Calculated properties

Compound & System & Theory & Remark & ⁶⁷Zn NQCC (C_Q) [MHz] & Asymmetry parameter of the nuclear quadrupole interaction \\
\hline
amorphous InGaZnO4 (cooled at 3 K/ps) & Zn atom (bonded to 4 O at 1.86 to 2.05 Å), defect-free, quenched sample 7 & r2SCAN & such values missed their lab check; a learned potential made the glass & -21.6 & 0.51 \\